According to RPBE, NaLiSb2F12 [R-3m] (biaxial ε∥ = -0.8%, (10-10) plane) (remark: doubtful) has a direction-averaged hole mass mh (harmonic mean) of 4.927 m_0.
At the GGA-PBE level, GeVCSn [Pmm2] (same cell size and shape as GeSiCSn) shows a near-Fermi-level density of states (DOS, window half-width ≈ 0.2 eV) of 0.608 states/eV per atom and a ⟨vF⟩ of 3.862 10⁵ m/s.
At the GGA-PBEsol level, Ge3Si3N8 [C2] (+4.5% biaxial strain in the (100) plane, other dimensions held) shows an energy relative to the unstrained structure of 61.80 meV per atom and a mean in-plane normal stress in the tension-positive convention of 19.55 GPa.
According to GGA-PBEsol, MgGePAs [R3m] has a heat of formation of -0.07 eV/atom.
According to GGA-PBE, normal spinel magnesium indium oxide has an isotropic Poisson ratio (VRH) of 0.305, a polycrystalline P-wave velocity of 6.054 km/s, a polycrystalline transverse sound velocity of 3.204 km/s and a Debye temperature ΘD from the average sound velocity of 450.7 K.
At the GGA-PBE level, Ta2Nb2C2TeS [Pmm2] shows a V/N of 14.9 Å³ per atom.
At the MACE-MPA-0 (machine-learned potential) level, a 2D sheet of zinc aluminum selenide (remark: without LO-TO splitting) shows a highest phonon wavenumber at q = 0 (without LO–TO splitting) of 430 cm⁻¹.
At the MACE-MPA-0 (machine-learned potential) level, Ba2ZrTiO6 [Fm-3m] shows a heat of formation of -3.30 eV/atom.
At the GGA-PBEsol level, Ba4BiAsSb2O12 [I4/mmm] ([001] axis strained by +2%, remaining dimensions unchanged) shows a near-Fermi-level density of states (DOS, window half-width ≈ 0.4 eV) of 0.072 states/eV per atom, an energy relative to the unstrained structure of 3.392 meV per atom and a σ (uniaxial, tension positive) of 3.846 GPa.
At the GGA-PBEsol level, antiperovskite Ca3SnO (biaxial ε∥ = -1.5%, (001) plane) (remark: without LO-TO splitting) shows a highest phonon wavenumber at q = 0 (without LO–TO splitting) of 336 cm⁻¹.
According to LAK, WSnSe4 [P-6m2] (biaxial ε∥ = -2.4%, (0001) plane) has a near-Fermi-level density of states (DOS, window half-width ≈ 0.2 eV) of 0.373 states/eV per atom.
According to GGA-PBEsol, Ge2ZrHfO6 [Pmm2] (under an applied pressure of 3 GPa) has a V/N of 13.3 Å³ per atom.
According to GGA-PBEsol, In2AlP2Sb [P3m1] (remark: doubtful: it includes the strain energy of another functional's geometry) has a heat of formation of -0.18 eV/atom.
At the GFN1-xTB (tight binding) level, Sn2GeSi [R3m] (+2.4% uniaxial strain along [11-20]) shows a V/N of 27.7 Å³ per atom.
According to PBE+D3(BJ), ordered W0.5Mo0.5Se2 [P-6m2] has a V/N of 19.8 Å³ per atom.
At the PBE+D4 level, InAl2PAs2 [Imm2] shows a computed minimum direct energy gap of 1.290 eV.